{"formula": "ThOs2B2", "sg": "Fddd", "case": "+1% biaxial strain in the (010) plane", "xc": "r2SCAN meta-GGA", "lowest optical phonon at the zone centre (negative if imaginary) [cm⁻¹]": 61.98}
{"formula": "ordered Mg0.5Cd0.5S", "sg": "R-3m", "xc": "PBE+D3(BJ)", "theoretical band gap [eV]": 1.4}